Simulation summary

## BaPbZr$_{2}$O$_{6}$ in Pmm2, biaxial ε$_{∥}$ = +3%, (001) plane
DFT-LDA results
lattice constant a: 4.253 Å
lattice constant b: 8.498 Å
lattice constant c: 4.088 Å
density: 7.000 g/cm³
mean distance to the nearest neighbour: 2.194 Å
shortest distance from O to its first shell of neighbours: 2.004 Å

## HfNbN2 in Pmmn
DFT (PBE) results
volume: 11.2 Å³/atom

## Sc3In2N5 in Immm
PET-OMat-S (machine-learned potential) results
formation energy: -1.04 eV/atom

## WCrO$_{4}$ in Cmmm, +1.5% [001] uniaxial strain, lateral dimensions fixed
DFT (PBE) results
magnetic moment: 0.00 μB/atom